PBE0-D3(BJ)//ωB97X-D3(BJ) gives electron-impact ion-pair formation from gas-phase As(SiH3)2 producing As(SiH3)⁻ and SiH3⁺ (remark: not checked against measurements) a thermodynamic threshold energy at 0 K of 9.33 eV.